Relaxed structures from a DFT study of W at the Σ7 (321)[-111] symmetric tilt grain boundary in fcc Rh

They can include metastable forms and reference structures, such as a clean host or a free molecule. Learned potentials proposed many of the starting structures, and made any amorphous part.

A periodic cell (Rh143W), relaxed in r2SCAN with the first 24 atoms held:
144
Lattice="8.7772 -4.1051 0 2.1943 8.2103 0 0 0 24.8754" pbc="T T T"
Rh 4.859 -0.434 0.525
Rh 2.664 3.671 0.525
Rh 9.247 3.671 0.525
Rh 2.851 1.184 0.847
Rh 9.433 1.184 0.847
Rh 7.239 5.289 0.847
Rh 9.316 -1.677 1.377
Rh 7.122 2.428 1.377
Rh 4.928 6.534 1.377
Rh 0.515 -0.152 1.903
Rh 7.097 -0.152 1.903
Rh 4.903 3.953 1.903
Rh 3.806 -0.152 22.973
Rh 1.611 3.953 22.973
Rh 8.194 3.953 22.973
Rh 6.025 -1.676 23.498
Rh 3.831 2.429 23.498
Rh 10.413 2.429 23.498
Rh 8.336 -2.921 24.029
Rh 6.142 1.184 24.029
Rh 3.947 5.289 24.029
Rh 1.568 -0.434 24.351
Rh 8.15 -0.434 24.351
Rh 5.956 3.671 24.351
Rh 7.137 -2.774 2.422
Rh 4.944 1.336 2.419
Rh 2.747 5.438 2.422
Rh 4.93 -1.333 2.944
Rh 2.735 2.777 2.944
Rh 9.317 2.774 2.946
Rh 2.739 0.141 3.405
Rh 9.317 0.142 3.41
Rh 7.121 4.246 3.408
Rh 0.552 1.614 3.936
Rh 7.132 1.615 3.932
Rh 4.937 5.718 3.937
Rh 7.137 -1.03 4.439
Rh 4.938 3.08 4.444
Rh 2.749 7.19 4.425
Rh 4.945 0.434 4.959
Rh 2.747 4.541 4.966
Rh 9.334 4.537 4.969
Rh 4.943 -2.211 5.469
Rh 2.747 1.877 5.454
Rh 9.332 1.894 5.471
Rh 2.741 -0.741 5.949
Rh 9.327 -0.739 5.951
Rh 7.127 3.363 5.954
Rh 0.559 0.739 6.493
Rh 7.126 0.738 6.469
Rh 4.945 4.846 6.482
Rh 7.138 -1.895 6.973
Rh 4.933 2.213 6.969
Rh 2.747 6.31 6.995
Rh 4.951 -0.423 7.465
Rh 2.74 3.682 7.489
Rh 9.324 3.669 7.473
Rh 2.74 1.024 7.998
Rh 9.344 1.031 8.014
Rh 7.133 5.128 8.001
Rh 9.328 -1.593 8.498
Rh 7.153 2.479 8.499
Rh 4.929 6.589 8.505
Rh 0.565 -0.165 9.05
Rh 7.149 -0.14 9.03
Rh 4.925 3.975 9.027
Rh 7.145 -2.774 9.499
Rh 4.952 1.334 9.489
W 2.767 5.448 9.538
Rh 4.94 -1.322 10
Rh 2.738 2.786 9.999
Rh 9.335 2.769 10.009
Rh 2.778 0.139 10.545
Rh 9.374 0.152 10.536
Rh 7.14 4.268 10.546
Rh 4.962 5.784 11.037
Rh 0.554 1.673 11.057
Rh 7.145 1.677 11.051
Rh 6.994 -1.205 11.617
Rh 4.831 2.923 11.581
Rh 2.607 7.009 11.621
Rh 5.014 0.435 11.911
Rh 2.832 4.516 11.947
Rh 9.393 4.531 11.916
Rh 1.738 0.429 12.955
Rh 8.299 0.427 12.956
Rh 6.096 4.535 12.973
Rh 3.731 -1.184 13.291
Rh 1.506 2.901 13.278
Rh 8.103 2.913 13.281
Rh 6.033 -2.438 13.822
Rh 3.849 1.686 13.815
Rh 1.643 5.774 13.825
Rh 6.056 0.147 14.335
Rh 10.453 4.254 14.334
Rh 3.877 4.257 14.371
Rh 8.214 -1.334 14.867
Rh 6.024 2.764 14.871
Rh 3.831 6.88 14.86
Rh 1.65 1.331 15.38
Rh 8.231 1.327 15.383
Rh 6.04 5.436 15.389
Rh 1.651 3.96 15.847
Rh 8.237 3.96 15.846
Rh 3.846 -0.139 15.852
Rh 6.03 -1.616 16.375
Rh 3.835 2.49 16.379
Rh 10.42 2.491 16.373
Rh 8.223 -3.081 16.881
Rh 6.027 1.022 16.881
Rh 3.832 5.132 16.885
Rh 1.638 -0.435 17.403
Rh 8.221 -0.436 17.405
Rh 6.028 3.669 17.406
Rh 1.637 2.208 17.907
Rh 8.221 2.207 17.905
Rh 6.026 6.315 17.908
Rh 3.841 0.739 18.39
Rh 1.647 4.845 18.391
Rh 8.23 4.843 18.389
Rh 6.026 -0.743 18.926
Rh 3.831 3.364 18.928
Rh 10.414 3.364 18.925
Rh 8.229 -2.212 19.41
Rh 6.035 1.893 19.41
Rh 3.84 6 19.411
Rh 1.646 0.433 19.911
Rh 8.229 0.433 19.912
Rh 6.035 4.539 19.912
Rh 3.84 -1.027 20.437
Rh 1.645 3.079 20.435
Rh 8.228 3.078 20.434
Rh 6.031 -2.494 20.941
Rh 3.837 1.612 20.941
Rh 1.642 5.718 20.941
Rh 6.021 0.14 21.468
Rh 3.827 4.246 21.467
Rh 10.409 4.245 21.468
Rh 8.218 -1.332 21.93
Rh 6.023 2.774 21.93
Rh 3.828 6.88 21.931
Rh 1.648 1.332 22.451
Rh 8.231 1.331 22.451
Rh 6.037 5.436 22.452

A periodic cell (Rh143W), relaxed in r2SCAN with the first 24 atoms held:
144
Lattice="8.7772 -4.1051 0 2.1943 8.2103 0 0 0 24.8754" pbc="T T T"
Rh 4.859 -0.434 0.525
Rh 2.664 3.671 0.525
Rh 9.247 3.671 0.525
Rh 2.851 1.184 0.847
Rh 9.433 1.184 0.847
Rh 7.239 5.289 0.847
Rh 9.316 -1.677 1.377
Rh 7.122 2.428 1.377
Rh 4.928 6.534 1.377
Rh 0.515 -0.152 1.903
Rh 7.097 -0.152 1.903
Rh 4.903 3.953 1.903
Rh 3.806 -0.152 22.973
Rh 1.611 3.953 22.973
Rh 8.194 3.953 22.973
Rh 6.025 -1.676 23.498
Rh 3.831 2.429 23.498
Rh 10.413 2.429 23.498
Rh 8.336 -2.921 24.029
Rh 6.142 1.184 24.029
Rh 3.947 5.289 24.029
Rh 1.568 -0.434 24.351
Rh 8.15 -0.434 24.351
Rh 5.956 3.671 24.351
Rh 7.135 -2.77 2.421
Rh 4.94 1.332 2.424
Rh 2.748 5.435 2.422
Rh 4.93 -1.33 2.948
Rh 2.734 2.773 2.947
Rh 9.326 2.772 2.945
Rh 2.731 0.142 3.405
Rh 9.312 0.138 3.411
Rh 7.12 4.245 3.405
Rh 0.545 1.614 3.939
Rh 7.137 1.622 3.909
Rh 4.939 5.716 3.935
Rh 7.131 -1.025 4.445
Rh 4.941 3.075 4.445
Rh 2.744 7.181 4.438
Rh 4.938 0.434 4.966
Rh 2.745 4.539 4.971
Rh 9.324 4.522 4.95
Rh 4.943 -2.212 5.464
Rh 2.745 1.893 5.472
Rh 9.327 1.889 5.471
Rh 2.724 -0.744 5.937
Rh 9.321 -0.742 5.949
Rh 7.129 3.362 5.951
Rh 0.549 0.74 6.489
Rh 7.133 0.735 6.507
Rh 4.947 4.845 6.493
Rh 7.125 -1.883 6.979
Rh 4.93 2.211 6.973
Rh 2.755 6.326 6.967
Rh 4.955 -0.432 7.484
Rh 2.735 3.666 7.48
Rh 9.318 3.666 7.474
Rh 2.756 1.014 7.997
Rh 9.305 1.016 8.008
Rh 7.123 5.146 7.995
Rh 9.303 -1.61 8.504
Rh 7.128 2.482 8.507
Rh 4.936 6.598 8.504
Rh 0.555 -0.144 9.028
W 7.138 -0.141 9.03
Rh 4.941 3.964 9.037
Rh 7.128 -2.768 9.482
Rh 4.958 1.312 9.496
Rh 2.744 5.437 9.494
Rh 4.941 -1.327 10.006
Rh 2.717 2.789 10.016
Rh 9.313 2.758 10.037
Rh 2.772 0.149 10.534
Rh 9.332 0.141 10.538
Rh 7.162 4.254 10.54
Rh 7.127 1.642 11.039
Rh 0.565 1.666 11.063
Rh 4.933 5.771 11.069
Rh 7.086 -1.129 11.548
Rh 4.817 2.91 11.599
Rh 2.627 7.029 11.591
Rh 5.011 0.423 11.926
Rh 2.838 4.545 11.932
Rh 9.401 4.561 11.909
Rh 1.735 0.429 12.965
Rh 8.323 0.453 12.986
Rh 6.119 4.526 12.959
Rh 3.728 -1.2 13.283
Rh 1.539 2.918 13.278
Rh 8.151 2.948 13.316
Rh 6.04 -2.442 13.828
Rh 3.854 1.676 13.825
Rh 1.666 5.785 13.827
Rh 6.074 0.15 14.339
Rh 3.879 4.252 14.344
Rh 10.462 4.263 14.335
Rh 8.226 -1.331 14.864
Rh 6.039 2.769 14.864
Rh 3.842 6.879 14.87
Rh 1.658 1.331 15.385
Rh 8.245 1.33 15.397
Rh 6.045 5.433 15.387
Rh 3.856 -0.142 15.848
Rh 1.663 3.963 15.847
Rh 8.243 3.964 15.858
Rh 6.038 -1.613 16.374
Rh 3.847 2.492 16.377
Rh 10.43 2.494 16.379
Rh 8.232 -3.078 16.881
Rh 6.036 1.025 16.881
Rh 3.841 5.129 16.882
Rh 1.647 -0.435 17.406
Rh 8.228 -0.436 17.409
Rh 6.034 3.67 17.407
Rh 1.645 2.21 17.907
Rh 8.228 2.213 17.91
Rh 6.034 6.315 17.907
Rh 3.849 0.74 18.391
Rh 1.653 4.845 18.391
Rh 8.237 4.846 18.389
Rh 6.032 -0.741 18.928
Rh 3.837 3.364 18.927
Rh 10.421 3.365 18.928
Rh 8.234 -2.212 19.411
Rh 6.04 1.894 19.411
Rh 3.846 5.999 19.41
Rh 1.651 0.434 19.913
Rh 8.233 0.434 19.913
Rh 6.04 4.54 19.912
Rh 3.844 -1.027 20.436
Rh 1.649 3.079 20.435
Rh 8.233 3.08 20.436
Rh 6.035 -2.492 20.942
Rh 3.84 1.613 20.941
Rh 1.646 5.718 20.941
Rh 6.023 0.141 21.469
Rh 3.829 4.246 21.468
Rh 10.412 4.246 21.469
Rh 8.221 -1.331 21.931
Rh 6.026 2.775 21.931
Rh 3.83 6.88 21.931
Rh 8.233 1.331 22.45
Rh 1.65 1.332 22.452
Rh 6.039 5.437 22.452

A periodic cell (Rh143W), relaxed in r2SCAN with the first 24 atoms held:
144
Lattice="8.7772 -4.1051 0 2.1943 8.2103 0 0 0 24.8754" pbc="T T T"
Rh 4.859 -0.434 0.525
Rh 2.664 3.671 0.525
Rh 9.247 3.671 0.525
Rh 2.851 1.184 0.847
Rh 9.433 1.184 0.847
Rh 7.239 5.289 0.847
Rh 9.316 -1.677 1.377
Rh 7.122 2.428 1.377
Rh 4.928 6.534 1.377
Rh 0.515 -0.152 1.903
Rh 7.097 -0.152 1.903
Rh 4.903 3.953 1.903
Rh 3.806 -0.152 22.973
Rh 1.611 3.953 22.973
Rh 8.194 3.953 22.973
Rh 6.025 -1.676 23.498
Rh 3.831 2.429 23.498
Rh 10.413 2.429 23.498
Rh 8.336 -2.921 24.029
Rh 6.142 1.184 24.029
Rh 3.947 5.289 24.029
Rh 1.568 -0.434 24.351
Rh 8.15 -0.434 24.351
Rh 5.956 3.671 24.351
Rh 7.137 -2.772 2.425
Rh 4.942 1.333 2.422
Rh 2.749 5.44 2.428
Rh 4.931 -1.332 2.947
Rh 2.733 2.775 2.946
Rh 9.317 2.775 2.94
Rh 2.733 0.141 3.406
Rh 9.314 0.138 3.408
Rh 7.12 4.243 3.407
Rh 0.55 1.616 3.935
Rh 7.132 1.612 3.935
Rh 4.941 5.716 3.934
Rh 7.138 -1.026 4.446
Rh 4.941 3.076 4.441
Rh 2.751 7.179 4.438
Rh 4.944 0.434 4.962
Rh 2.746 4.536 4.968
Rh 9.333 4.539 4.965
Rh 9.331 1.899 5.442
Rh 4.945 -2.215 5.465
Rh 2.745 1.893 5.47
Rh 2.741 -0.741 5.947
Rh 9.322 -0.744 5.961
Rh 7.131 3.358 5.952
Rh 0.555 0.718 6.47
Rh 7.141 0.736 6.494
Rh 4.944 4.845 6.489
Rh 7.138 -1.897 6.972
Rh 4.936 2.208 6.974
Rh 2.738 6.308 6.973
Rh 4.927 -0.438 7.459
Rh 2.747 3.669 7.47
Rh 9.329 3.66 7.473
Rh 2.74 1.033 8
Rh 9.329 1.013 8.027
Rh 7.139 5.129 7.996
Rh 9.326 -1.593 8.538
Rh 7.136 2.491 8.502
Rh 4.958 6.612 8.491
Rh 0.558 -0.148 9.023
Rh 4.952 3.961 9.034
Rh 7.169 -0.138 9.061
Rh 7.141 -2.77 9.486
Rh 4.977 1.314 9.492
Rh 2.739 5.428 9.496
Rh 4.935 -1.332 10.006
Rh 9.319 2.745 10.038
Rh 2.734 2.788 10.005
Rh 2.774 0.155 10.528
Rh 7.168 4.256 10.535
W 9.377 0.122 10.566
Rh 4.953 5.788 11.043
Rh 0.554 1.671 11.055
Rh 7.157 1.676 11.061
Rh 7.027 -1.178 11.572
Rh 4.816 2.913 11.594
Rh 2.634 7.017 11.602
Rh 5.009 0.428 11.91
Rh 9.407 4.539 11.917
Rh 2.843 4.55 11.928
Rh 1.725 0.423 12.966
Rh 8.304 0.444 12.97
Rh 6.102 4.534 12.958
Rh 3.727 -1.192 13.28
Rh 1.514 2.915 13.259
Rh 8.111 2.928 13.295
Rh 6.042 -2.435 13.824
Rh 3.844 1.678 13.813
Rh 1.65 5.791 13.819
Rh 6.053 0.149 14.34
Rh 10.451 4.262 14.34
Rh 3.866 4.252 14.351
Rh 8.217 -1.324 14.862
Rh 6.022 2.772 14.867
Rh 3.834 6.879 14.868
Rh 1.648 1.336 15.379
Rh 8.232 1.335 15.398
Rh 6.04 5.435 15.383
Rh 1.65 3.966 15.842
Rh 3.842 -0.141 15.85
Rh 8.234 3.965 15.853
Rh 6.03 -1.611 16.376
Rh 3.834 2.491 16.377
Rh 10.421 2.494 16.374
Rh 8.222 -3.078 16.881
Rh 6.024 1.027 16.881
Rh 3.833 5.132 16.881
Rh 1.639 -0.432 17.404
Rh 8.22 -0.433 17.405
Rh 6.026 3.671 17.405
Rh 1.637 2.212 17.905
Rh 8.222 2.214 17.91
Rh 6.027 6.316 17.906
Rh 3.841 0.742 18.391
Rh 1.647 4.847 18.389
Rh 8.23 4.848 18.392
Rh 6.025 -0.739 18.927
Rh 3.83 3.365 18.927
Rh 10.415 3.366 18.927
Rh 8.229 -2.209 19.41
Rh 6.034 1.895 19.411
Rh 3.84 6.001 19.408
Rh 1.646 0.436 19.911
Rh 8.229 0.435 19.912
Rh 6.034 4.541 19.911
Rh 3.84 -1.025 20.436
Rh 1.645 3.08 20.435
Rh 8.228 3.08 20.435
Rh 6.031 -2.492 20.942
Rh 3.836 1.614 20.941
Rh 1.643 5.719 20.939
Rh 6.021 0.141 21.467
Rh 3.826 4.247 21.467
Rh 10.409 4.247 21.468
Rh 8.218 -1.331 21.93
Rh 6.023 2.775 21.93
Rh 3.828 6.88 21.93
Rh 1.648 1.332 22.451
Rh 8.231 1.332 22.451
Rh 6.037 5.437 22.451

A periodic cell (Rh143W), relaxed in r2SCAN with the first 24 atoms held:
144
Lattice="8.7772 -4.1051 0 2.1943 8.2103 0 0 0 24.8754" pbc="T T T"
Rh 4.859 -0.434 0.525
Rh 2.664 3.671 0.525
Rh 9.247 3.671 0.525
Rh 2.851 1.184 0.847
Rh 9.433 1.184 0.847
Rh 7.239 5.289 0.847
Rh 9.316 -1.677 1.377
Rh 7.122 2.428 1.377
Rh 4.928 6.534 1.377
Rh 0.515 -0.152 1.903
Rh 7.097 -0.152 1.903
Rh 4.903 3.953 1.903
Rh 3.806 -0.152 22.973
Rh 1.611 3.953 22.973
Rh 8.194 3.953 22.973
Rh 6.025 -1.676 23.498
Rh 3.831 2.429 23.498
Rh 10.413 2.429 23.498
Rh 8.336 -2.921 24.029
Rh 6.142 1.184 24.029
Rh 3.947 5.289 24.029
Rh 1.568 -0.434 24.351
Rh 8.15 -0.434 24.351
Rh 5.956 3.671 24.351
Rh 7.135 -2.773 2.423
Rh 4.943 1.334 2.421
Rh 2.748 5.441 2.421
Rh 4.927 -1.33 2.944
Rh 2.735 2.776 2.944
Rh 9.318 2.774 2.947
Rh 2.732 0.144 3.413
Rh 9.316 0.143 3.406
Rh 7.12 4.247 3.405
Rh 0.549 1.616 3.932
Rh 7.134 1.615 3.934
Rh 4.937 5.722 3.935
Rh 7.135 -1.026 4.438
Rh 4.941 3.08 4.438
Rh 2.745 7.183 4.443
Rh 4.945 0.433 4.963
Rh 2.747 4.543 4.962
Rh 9.33 4.541 4.962
Rh 4.942 -2.212 5.464
Rh 2.753 1.894 5.463
Rh 9.333 1.896 5.472
Rh 9.322 -0.739 5.949
Rh 7.129 3.365 5.946
Rh 2.737 -0.743 5.952
Rh 0.556 0.747 6.472
Rh 7.141 0.74 6.484
Rh 4.941 4.845 6.487
Rh 7.132 -1.895 6.966
Rh 4.934 2.21 6.964
Rh 2.739 6.317 6.981
Rh 4.935 -0.438 7.471
Rh 2.736 3.655 7.457
Rh 9.328 3.671 7.473
Rh 2.74 1.02 7.992
Rh 9.331 1.032 8.002
Rh 7.132 5.13 7.995
Rh 9.33 -1.609 8.5
Rh 7.122 2.49 8.483
Rh 4.939 6.595 8.501
Rh 7.15 -0.139 9.023
Rh 4.944 3.97 9.026
Rh 0.573 -0.134 9.063
Rh 7.142 -2.77 9.486
Rh 4.96 1.338 9.48
Rh 2.761 5.465 9.519
Rh 4.931 -1.332 10.015
Rh 2.746 2.773 9.998
Rh 9.359 2.781 10.041
Rh 2.77 0.152 10.53
Rh 7.174 4.248 10.521
Rh 9.366 0.159 10.551
Rh 0.557 1.689 11.05
Rh 7.155 1.672 11.05
Rh 4.931 5.811 11.065
Rh 7.029 -1.161 11.579
Rh 4.861 2.926 11.565
W 2.58 6.972 11.667
Rh 5.015 0.441 11.903
Rh 2.831 4.497 11.926
Rh 9.388 4.556 11.905
Rh 1.721 0.414 12.936
Rh 8.295 0.438 12.972
Rh 6.112 4.545 12.958
Rh 3.744 -1.177 13.287
Rh 1.513 2.919 13.315
Rh 8.116 2.927 13.291
Rh 6.044 -2.424 13.826
Rh 3.861 1.687 13.806
Rh 1.657 5.782 13.799
Rh 6.059 0.153 14.336
Rh 3.865 4.253 14.347
Rh 10.45 4.253 14.318
Rh 8.215 -1.329 14.88
Rh 6.029 2.775 14.859
Rh 3.834 6.876 14.861
Rh 1.651 1.326 15.382
Rh 8.233 1.328 15.392
Rh 6.038 5.436 15.383
Rh 3.845 -0.14 15.846
Rh 8.234 3.962 15.847
Rh 1.649 3.95 15.869
Rh 6.03 -1.613 16.381
Rh 3.838 2.49 16.372
Rh 10.419 2.488 16.369
Rh 8.224 -3.086 16.88
Rh 6.027 1.025 16.882
Rh 3.832 5.128 16.883
Rh 1.637 -0.439 17.402
Rh 8.221 -0.436 17.41
Rh 6.027 3.67 17.404
Rh 1.638 2.202 17.913
Rh 8.223 2.211 17.905
Rh 6.025 6.314 17.906
Rh 3.844 0.739 18.388
Rh 1.648 4.846 18.393
Rh 8.23 4.844 18.389
Rh 6.025 -0.743 18.927
Rh 3.832 3.363 18.925
Rh 10.415 3.363 18.926
Rh 8.228 -2.213 19.411
Rh 6.035 1.894 19.409
Rh 3.84 5.997 19.412
Rh 1.647 0.434 19.909
Rh 8.228 0.435 19.912
Rh 6.035 4.539 19.911
Rh 3.838 -1.026 20.436
Rh 1.645 3.078 20.435
Rh 8.228 3.079 20.435
Rh 6.03 -2.493 20.941
Rh 3.837 1.613 20.94
Rh 1.642 5.718 20.943
Rh 6.021 0.141 21.467
Rh 3.826 4.246 21.468
Rh 10.409 4.245 21.467
Rh 8.217 -1.331 21.93
Rh 6.023 2.775 21.93
Rh 3.829 6.88 21.93
Rh 1.649 1.331 22.45
Rh 8.231 1.332 22.452
Rh 6.037 5.437 22.451

A periodic cell (Rh143W), relaxed in r2SCAN with the first 24 atoms held:
144
Lattice="8.7772 -4.1051 0 2.1943 8.2103 0 0 0 24.8754" pbc="T T T"
Rh 4.859 -0.434 0.525
Rh 2.664 3.671 0.525
Rh 9.247 3.671 0.525
Rh 2.851 1.184 0.847
Rh 9.433 1.184 0.847
Rh 7.239 5.289 0.847
Rh 9.316 -1.677 1.377
Rh 7.122 2.428 1.377
Rh 4.928 6.534 1.377
Rh 0.515 -0.152 1.903
Rh 7.097 -0.152 1.903
Rh 4.903 3.953 1.903
Rh 3.806 -0.152 22.973
Rh 1.611 3.953 22.973
Rh 8.194 3.953 22.973
Rh 6.025 -1.676 23.498
Rh 3.831 2.429 23.498
Rh 10.413 2.429 23.498
Rh 8.336 -2.921 24.029
Rh 6.142 1.184 24.029
Rh 3.947 5.289 24.029
Rh 1.568 -0.434 24.351
Rh 8.15 -0.434 24.351
Rh 5.956 3.671 24.351
Rh 7.138 -2.773 2.422
Rh 4.942 1.332 2.425
Rh 2.747 5.439 2.417
Rh 4.931 -1.332 2.945
Rh 2.736 2.769 2.947
Rh 9.317 2.772 2.946
Rh 2.733 0.14 3.406
Rh 9.315 0.138 3.407
Rh 7.123 4.242 3.407
Rh 0.553 1.613 3.939
Rh 7.134 1.611 3.936
Rh 4.945 5.716 3.936
Rh 7.138 -1.029 4.438
Rh 4.939 3.076 4.446
Rh 2.748 7.181 4.44
Rh 2.751 4.548 4.933
Rh 4.942 0.432 4.968
Rh 9.334 4.534 4.963
Rh 4.945 -2.217 5.463
Rh 2.75 1.896 5.472
Rh 9.337 1.886 5.468
Rh 2.74 -0.758 5.939
Rh 9.328 -0.746 5.956
Rh 7.128 3.358 5.954
Rh 0.561 0.735 6.485
Rh 7.143 0.734 6.494
Rh 4.944 4.837 6.493
Rh 7.12 -1.904 6.957
Rh 4.942 2.198 6.97
Rh 2.748 6.306 6.973
Rh 4.936 -0.443 7.47
Rh 2.747 3.652 7.511
Rh 9.332 3.664 7.474
Rh 2.745 1.038 8.014
Rh 9.33 1.024 7.998
Rh 7.152 5.139 7.99
Rh 9.347 -1.609 8.515
Rh 7.135 2.486 8.508
Rh 4.945 6.595 8.502
Rh 7.166 -0.156 9.029
Rh 0.562 -0.132 9.024
Rh 4.94 3.944 9.028
Rh 7.15 -2.779 9.493
Rh 4.938 1.324 9.499
Rh 2.765 5.414 9.5
Rh 4.942 -1.336 10.006
W 2.746 2.79 10.037
Rh 9.322 2.77 10.01
Rh 9.373 0.148 10.541
Rh 7.167 4.25 10.537
Rh 2.77 0.172 10.55
Rh 4.965 5.75 11.048
Rh 0.595 1.675 11.06
Rh 7.131 1.681 11.065
Rh 7.031 -1.204 11.589
Rh 4.814 2.888 11.587
Rh 2.645 7.045 11.57
Rh 5.025 0.413 11.919
Rh 9.402 4.516 11.92
Rh 2.862 4.559 11.938
Rh 1.721 0.426 12.984
Rh 8.303 0.431 12.959
Rh 6.106 4.545 12.966
Rh 3.718 -1.187 13.284
Rh 1.538 2.922 13.282
Rh 8.101 2.917 13.282
Rh 6.04 -2.429 13.814
Rh 3.847 1.668 13.822
Rh 1.637 5.788 13.822
Rh 6.062 0.149 14.339
Rh 3.867 4.253 14.349
Rh 10.447 4.258 14.346
Rh 8.221 -1.332 14.86
Rh 6.019 2.774 14.866
Rh 3.824 6.873 14.868
Rh 1.646 1.333 15.389
Rh 8.224 1.333 15.383
Rh 6.036 5.438 15.387
Rh 1.649 3.967 15.847
Rh 8.232 3.964 15.848
Rh 3.845 -0.141 15.851
Rh 6.03 -1.613 16.374
Rh 3.834 2.489 16.378
Rh 10.416 2.492 16.376
Rh 8.22 -3.077 16.881
Rh 6.026 1.026 16.881
Rh 3.831 5.13 16.884
Rh 1.637 -0.434 17.406
Rh 8.22 -0.434 17.403
Rh 6.025 3.671 17.406
Rh 1.636 2.212 17.908
Rh 8.219 2.211 17.905
Rh 6.026 6.315 17.906
Rh 3.84 0.74 18.392
Rh 1.646 4.846 18.39
Rh 8.229 4.846 18.39
Rh 6.025 -0.741 18.926
Rh 3.83 3.364 18.928
Rh 10.413 3.365 18.926
Rh 8.228 -2.21 19.411
Rh 6.033 1.894 19.411
Rh 3.84 6 19.411
Rh 1.645 0.435 19.912
Rh 8.228 0.435 19.911
Rh 6.034 4.54 19.912
Rh 3.839 -1.026 20.436
Rh 1.644 3.08 20.436
Rh 8.227 3.08 20.435
Rh 6.03 -2.492 20.94
Rh 3.836 1.613 20.941
Rh 1.642 5.719 20.941
Rh 6.021 0.141 21.467
Rh 3.826 4.246 21.469
Rh 10.408 4.246 21.468
Rh 8.217 -1.33 21.93
Rh 6.023 2.775 21.93
Rh 3.828 6.88 21.93
Rh 1.648 1.332 22.452
Rh 8.231 1.332 22.45
Rh 6.036 5.437 22.452

A periodic cell (Rh143W), relaxed in r2SCAN with the first 24 atoms held:
144
Lattice="8.7772 -4.1051 0 2.1943 8.2103 0 0 0 24.8754" pbc="T T T"
Rh 4.859 -0.434 0.525
Rh 2.664 3.671 0.525
Rh 9.247 3.671 0.525
Rh 2.851 1.184 0.847
Rh 9.433 1.184 0.847
Rh 7.239 5.289 0.847
Rh 9.316 -1.677 1.377
Rh 7.122 2.428 1.377
Rh 4.928 6.534 1.377
Rh 0.515 -0.152 1.903
Rh 7.097 -0.152 1.903
Rh 4.903 3.953 1.903
Rh 3.806 -0.152 22.973
Rh 1.611 3.953 22.973
Rh 8.194 3.953 22.973
Rh 6.025 -1.676 23.498
Rh 3.831 2.429 23.498
Rh 10.413 2.429 23.498
Rh 8.336 -2.921 24.029
Rh 6.142 1.184 24.029
Rh 3.947 5.289 24.029
Rh 1.568 -0.434 24.351
Rh 8.15 -0.434 24.351
Rh 5.956 3.671 24.351
Rh 7.135 -2.773 2.422
Rh 4.942 1.334 2.421
Rh 2.748 5.436 2.424
Rh 4.928 -1.331 2.944
Rh 2.734 2.775 2.943
Rh 9.314 2.773 2.944
Rh 2.733 0.142 3.404
Rh 9.313 0.14 3.407
Rh 7.118 4.247 3.406
Rh 0.548 1.614 3.933
Rh 7.13 1.615 3.933
Rh 4.938 5.722 3.939
Rh 7.134 -1.028 4.44
Rh 4.938 3.079 4.44
Rh 2.745 7.184 4.436
Rh 4.94 0.436 4.96
Rh 2.745 4.536 4.963
Rh 9.328 4.538 4.961
Rh 4.941 -2.213 5.463
Rh 2.745 1.896 5.462
Rh 9.327 1.891 5.464
Rh 2.744 -0.74 5.949
Rh 7.125 3.363 5.946
Rh 9.322 -0.741 5.953
Rh 0.552 0.74 6.48
Rh 7.136 0.74 6.482
Rh 4.939 4.843 6.489
Rh 2.743 6.32 6.943
Rh 7.128 -1.901 6.965
Rh 4.929 2.209 6.972
Rh 4.932 -0.438 7.464
Rh 2.736 3.665 7.475
Rh 9.324 3.663 7.469
Rh 2.739 1.007 7.979
Rh 9.32 1.018 8.002
Rh 7.128 5.128 7.996
Rh 9.33 -1.614 8.504
Rh 7.127 2.487 8.5
Rh 4.936 6.592 8.503
Rh 0.564 -0.148 9.019
Rh 7.123 -0.148 8.999
Rh 4.944 3.959 9.019
Rh 7.143 -2.778 9.487
Rh 4.937 1.337 9.496
Rh 2.74 5.43 9.502
Rh 4.949 -1.319 10.004
Rh 2.73 2.784 10.049
Rh 9.321 2.772 10.005
Rh 2.776 0.143 10.535
Rh 7.163 4.249 10.535
Rh 9.376 0.153 10.58
Rh 7.166 1.649 11.046
Rh 0.549 1.66 11.043
Rh 4.943 5.752 11.067
Rh 7.034 -1.174 11.581
Rh 4.829 2.949 11.6
Rh 2.621 7.017 11.581
Rh 5.023 0.442 11.905
Rh 9.392 4.545 11.91
W 2.845 4.555 11.946
Rh 1.732 0.422 12.955
Rh 8.29 0.448 12.983
Rh 6.143 4.556 12.974
Rh 1.517 2.924 13.23
Rh 3.747 -1.172 13.295
Rh 8.124 2.928 13.298
Rh 6.059 -2.42 13.823
Rh 3.849 1.661 13.82
Rh 1.654 5.781 13.8
Rh 6.063 0.16 14.339
Rh 3.892 4.252 14.324
Rh 10.461 4.263 14.33
Rh 8.216 -1.315 14.892
Rh 6.032 2.777 14.869
Rh 3.836 6.883 14.866
Rh 1.651 1.334 15.378
Rh 8.236 1.33 15.401
Rh 6.045 5.442 15.391
Rh 1.663 3.962 15.848
Rh 3.849 -0.136 15.853
Rh 8.243 3.965 15.851
Rh 6.034 -1.608 16.382
Rh 3.837 2.486 16.379
Rh 10.428 2.496 16.387
Rh 8.227 -3.079 16.879
Rh 6.03 1.029 16.885
Rh 3.836 5.134 16.882
Rh 1.644 -0.433 17.405
Rh 8.228 -0.431 17.412
Rh 6.03 3.673 17.407
Rh 1.643 2.211 17.905
Rh 8.226 2.215 17.912
Rh 6.034 6.318 17.908
Rh 3.846 0.741 18.394
Rh 1.653 4.846 18.389
Rh 8.234 4.847 18.392
Rh 6.031 -0.738 18.931
Rh 3.835 3.367 18.927
Rh 10.418 3.368 18.93
Rh 8.232 -2.21 19.411
Rh 6.037 1.897 19.413
Rh 3.843 6.004 19.411
Rh 1.649 0.437 19.913
Rh 8.232 0.436 19.915
Rh 6.037 4.542 19.913
Rh 3.842 -1.023 20.436
Rh 1.648 3.081 20.436
Rh 8.229 3.081 20.438
Rh 6.032 -2.491 20.943
Rh 3.838 1.615 20.942
Rh 1.644 5.718 20.941
Rh 6.023 0.143 21.47
Rh 3.828 4.248 21.468
Rh 10.411 4.245 21.467
Rh 8.219 -1.331 21.93
Rh 6.025 2.777 21.931
Rh 3.83 6.88 21.929
Rh 1.649 1.332 22.452
Rh 8.233 1.333 22.453
Rh 6.038 5.439 22.452
